Calculated properties

We ran r²SCAN on triclinic CoNiPd2 (#2) and found that its electronic density of states at the Fermi level N(EF) is 0.82 per eV per atom.